DFT results

Compound, Case, Method, Bader effective charge of germanium in the ground state [e], "Ge Bader charge (core-hole state, incl. hole charge) [e]"
clean (100) surface of germanium with p(2×2) ordering of buckled dimers, surface Ge atom (bonded to 3 Ge; level with the surface's top heavy atom; one of 4 alike), r²SCAN on r²SCAN+rVV10 geometries, 0.08, -0.13